First-principles data

compound & space group & functional & result \\
\hline
BaFeCr2O8 & C2/m & r2SCAN+U & site moments (Fe) 3.50 μB \\
La4RhGe & C2/c & r2SCAN & absorption of a small sphere in water (400 to 700 nm) 16 μm²/μm³; absorption of a small sphere in water (700 to 1350 nm) 5.1 μm²/μm³ \\